{"formula": "Li2PbCl6", "sg": "P-31m", "xc": "HSE06", "computed VBM–CBM gap [eV]": 2.73}
{"formula": "HfNI", "sg": "P4/nmm", "xc": "DD-r2SCANH with spin-orbit coupling", "computed VBM–CBM gap [eV]": 2.92}
{"formula": "K2PtAs2", "sg": "Cmcm", "xc": "HSE06", "computed VBM–CBM gap [eV]": 0.86}
{"formula": "PbICl", "sg": "P-3m1", "xc": "r2SCAN+rVV10", "computed VBM–CBM gap [eV]": 2.87}